First-principles data

r2SCAN+rVV10 gives the HoS(100) (Fm-3m)/LaInO<sub>3</sub>(100) (Pnma) interface a shortest interfacial contact distance of 2.13 Å and an interfacial dipole shift of -0.32 eV.

r2SCAN+rVV10 predicts that the MoN(11-20) (P6<sub>3</sub>mc)/MnF<sub>2</sub>(101) (P4<sub>2</sub>/mnm) interface has a shortest interfacial contact distance of 2.08 Å and an interfacial dipole shift of -0.28 eV.

r2SCAN+rVV10 predicts that the BaNbO<sub>3</sub>(100) (Pm-3m)/CaZn<sub>2</sub>P<sub>2</sub>(0001) (P-3m1) interface has a shortest interfacial contact distance of 2.06 Å and an interfacial dipole shift of -1.32 eV.

r2SCAN+rVV10 predicts that Cmcm YGe(010) on P-3c1 Mg4Nb2O9(0001) has a shortest interfacial contact distance of 2.35 Å and an interfacial dipole shift of 1.01 eV.

r2SCAN+rVV10 gives the TaN(10-10) (P-6m2)/Li<sub>3</sub>Sb(100) (Fm-3m) interface a shortest interfacial contact distance of 2.02 Å and an interfacial dipole shift of 2.90 eV.

r2SCAN+rVV10 gives I-4 Ni3P(100) on Fm-3m SnF3(100) a shortest interfacial contact distance of 2.00 Å and an interfacial dipole shift of -0.62 eV.

r2SCAN+rVV10 gives the TiN(100) (Fm-3m)/MgAl<sub>2</sub>O<sub>4</sub>(100) (Fd-3m) interface a shortest interfacial contact distance of 1.85 Å.

r2SCAN+rVV10 predicts that the TiN(100) (Fm-3m)/PbZrO<sub>3</sub>(001) (Pbam) interface has a shortest interfacial contact distance of 2.07 Å and an interfacial dipole shift of 0.36 eV.

r2SCAN+rVV10 predicts that the TiGe<sub>2</sub>(111) (Fddd)/BaO<sub>2</sub>H<sub>2</sub>(10-1) (P2<sub>1</sub>/c) interface has a shortest interfacial contact distance of 1.76 Å and an interfacial dipole shift of 2.01 eV.

r2SCAN+rVV10 predicts that the Ni<sub>2</sub>B(101) (I4/mcm)/InGaO<sub>3</sub>(10-10) (P6<sub>3</sub>/mmc) interface has a shortest interfacial contact distance of 1.45 Å and an interfacial dipole shift of 0.42 eV.

r2SCAN+rVV10 gives the Ti<sub>3</sub>AlC<sub>2</sub>(0001) (P6<sub>3</sub>/mmc)/Nb<sub>2</sub>O<sub>5</sub>(100) (C2/c) interface a shortest interfacial contact distance of 1.95 Å and an interfacial dipole shift of -0.21 eV.

r2SCAN+rVV10 gives I-42d CdGeAs2(100) on P6322 SrTa4O11(11-20) a shortest interfacial contact distance of 1.79 Å.

r2SCAN+rVV10 gives the Ir<sub>2</sub>P(100) (Fm-3m)/MgO(100) (Fm-3m) interface a shortest interfacial contact distance of 2.28 Å and an interfacial dipole shift of 2.85 eV.

r2SCAN+rVV10 gives the Co<sub>2</sub>MnGe(110) (Fm-3m)/HfGeTe<sub>4</sub>(010) (Cmc2<sub>1</sub>) interface a shortest interfacial contact distance of 2.50 Å and an interfacial dipole shift of -0.09 eV.

r2SCAN+rVV10 gives Pm-3m LaPd3(100) on Fm-3m PbS(100) a shortest interfacial contact distance of 2.82 Å and an interfacial dipole shift of -1.21 eV.

r2SCAN+rVV10 predicts that the CoGe(001) (C2/m)/SnSe<sub>2</sub>(0001) (P-3m1) interface has a shortest interfacial contact distance of 2.15 Å and an interfacial dipole shift of -1.46 eV.